First-principles data

ruthenocene on clean Ru(101̄0) (molecularly adsorbed at 1.09 per nm²) was studied in rev-vdW-DF2 (remark: at best metastable, as a reacted form is lower in r2SCAN+rVV10), where its d_min(C_ads-Ru_surf) equals 2.36 angstrom.